Calculated properties

r2SCAN+rVV10 gives rhombohedral Ga7Au3Ho(02-21) surface (space group R-3c) an E_surf of 1.26 J/m^2.
r2SCAN+rVV10 gives hexagonal InPdCa (space group P-62m) a theoretical density of 6.52 g/cm^3, a decomposition energy ΔEd (compound minus competing phases) of 23 meV/atom, an atomisation energy per atom of 3.84 eV atom⁻¹ and an electronic density of states at the Fermi level N(EF) of 0.60 per eV per atom.
RPBE against the same mixture relaxed again predicts that rhombohedral PdHf4C3 (space group R-3m) (compare: mixture) has a ΔE_RPBE vs. competing-phase mixture of 48 meV/atom.
r2SCAN meta-GGA gives the (001) surface of Ag2CuAsS4 (space group I-4) (remark: may be polar) an E_surf of 0.85 J/m^2.
RPBE gives the (110) surface of MgPdBi (space group F-43m) a DFT-RPBE adsorption energy E_ads of H of 0.00 eV.
r2SCAN+rVV10 gives monoclinic SnZn3K2P4 (space group Cm) a G-modulus of 32 GPa and a Young's modulus (Y) of 78 GPa.
r2SCAN, for the best-conducting or the mean polarisation gives Ti3N (space group R-3c) (remark: above a zero of ε1 at 0.62 eV that is too damped to count) a lowest plasmon energy (best-conducting or mean polarization) of 13.73 eV.
isotropic Eliashberg theory in r2SCAN predicts that rhombohedral Al9CaSr4 (space group R-3m) has a superconducting critical temperature Tc from the isotropic Eliashberg equations of 0.2 K.
DFT (PBEsol) predicts that orthorhombic Rh2NiMg3(100) surface (space group Cmmm) (nonmagnetic calculation) has an E_surf of 1.65 J/m^2.
r2SCAN meta-GGA gives olivine-type cadmium orthogermanate an electronic contribution to the dielectric constant from r2SCAN of 3.84.
AMSET without the carriers' screening of phonons (r2SCAN's bands fitted to HSE06's, with spin-orbit coupling) gives Cu2InGaTeS3 (space group P1) a hole mobility at 600 K (AMSET) of 23 cm2/V·s, an AMSET-calculated p-type power factor maximized over carrier concentration at 600 K of 20.5 μW/(cm K²), a thermoelectric power from AMSET for 10¹⁹ holes/cm³ at 600 K of 440 uV/K, a dimensionless figure of merit at 600 K, optimized over hole concentration, for an assumed phonon thermal conductivity of 0.71, an AMSET-calculated p-type mobility at 600 K along the axis with the second-highest mobility of 20 cm2/V·s and a polar optical phonon scattering rate of holes in the pure crystal at 600 K of 88.2 per ps.
r2SCAN meta-GGA gives orthorhombic Zn2CdTe3 (space group Imm2) a theoretical density of 5.66 g/cm^3, a decomposition energy ΔEd (compound minus competing phases) of 6 meV/atom and an atomisation energy per atom of 2.36 eV atom⁻¹.